First-principles data

the (010) ReFeP surface [#62] (7.5 Å film) was studied in TM (remark: doubtful: it includes the strain energy of another functional's geometry), where its E_surf equals 3.30 J m⁻².
the (110) Nb2VMo surface [#216] (8.9 Å film) was studied in PET-OMat-S (machine-learned potential), where its E_surf equals 2.18 J m⁻².
the (001) NaIBr3 surface [#2] (16.1 Å film) was studied in TM (remark: doubtful: it includes the strain energy of another functional's geometry), where its E_surf equals 0.09 J m⁻².
the (101) Ti5AlPb2 surface [#140] (4.6 Å film) was studied in DFT-r2SCAN, where its E_surf equals 1.50 J m⁻².
Within PET-MAD-S 1.6 (machine-learned potential), the (010) ordered Mg0.5Cd0.5Te surface [#12] (6.3 Å film) is found to have an E_surf of 0.58 J m⁻².
the (010) Ca4PdIn surface [#15] (13.8 Å film) was studied in PET-MAD-S 1.6 (machine-learned potential), where its E_surf equals 0.55 J m⁻².
the (010) SrAg2InGa surface [#44] (4.5 Å film) was studied in PET-OMat-S (machine-learned potential), where its E_surf equals 0.64 J m⁻².
The (110) surface of Mo2GeSi3 [P4mm] (4.6 Å film) was studied in DFT-PBEsol, where its E_surf equals 2.22 J m⁻².
the (0001) MoZn3 surface [#194] (4.4 Å film) was studied in SG4 (remark: doubtful: it includes the strain energy of another functional's geometry), where its E_surf equals 1.77 J m⁻².
Within DFT (LDA), the (010) Ag2ZnF5 surface [#63] (10.8 Å film) is found to have an E_surf of 0.30 J m⁻².
the (11-20) Ca2NiCu surface [#160] (6.1 Å film) was studied in WC, where its E_surf equals 1.12 J m⁻².
Within r2SCAN+D3(BJ), the (100) In3P2As surface [#5] (12.6 Å film) is found to have an E_surf of 0.81 J m⁻².
Within DFT-PBEsol, the (100) GeSiC surface [#119] (10.0 Å film) is found to have an E_surf of 1.18 J m⁻².
The (110) surface of Mg4AgIn5 [P4/mmm] (4.5 Å film) was studied in HSE03 (remark: doubtful: it includes the strain energy of another functional's geometry), where its E_surf equals 0.62 J m⁻².
Within DFT-PBEsol, the (010) Bi3AsS3 surface [#11] (4.1 Å film) is found to have an E_surf of 0.28 J m⁻².
the (010) MgCdZnTe3 surface [#8] (6.7 Å film) was studied in r2SCAN+SOC (remark: doubtful: it includes the strain energy of another functional's geometry), where its E_surf equals 0.33 J m⁻².
Within DFT-PBEsol, the (100) surface of Mg5Se4Te [I-4m2] (6.4 Å film) is found to have an E_surf of 0.49 J m⁻².
The (11-20) surface of CrMo2CN2 [P-6m2] (7.0 Å film) was studied in BLYP (remark: doubtful: it includes the strain energy of another functional's geometry), where its E_surf equals 2.03 J m⁻².
The (100) surface of NaAg2AsO4 [I-42m] (7.4 Å film) was studied in HISS (remark: doubtful: it includes the strain energy of another functional's geometry), where its E_surf equals 0.71 J m⁻².
Within MS0, the (11-20) HgGeSe surface [#156] (3.9 Å film) (remark: doubtful: it includes the strain energy of another functional's geometry) is found to have an E_surf of 0.16 J m⁻².
The (100) surface of Ta2Ni3 [P4/nmm] (9.4 Å film) was studied in HSEsol (remark: doubtful: it includes the strain energy of another functional's geometry), where its E_surf equals 3.36 J m⁻².
Within DFT-r2SCAN, the (001) B1 gallium phosphide surface (5.1 Å film) is found to have an E_surf of 0.44 J m⁻². As measured, GaP (zinc-blende, F-43m) has a surface energy of 1.9 J/m² ((110) face).
Within PET-MAD-S 1.6+D3(BJ) (machine-learned potential), the (100) surface of In4GaP5 [I-4] (18.3 Å film) is found to have an E_surf of 1.24 J m⁻².
The (001) surface of NdTeCl [P4/nmm] (8.0 Å film) was studied in DFT-HSE06 (remark: doubtful: it includes the strain energy of another functional's geometry), where its E_surf equals 0.39 J m⁻².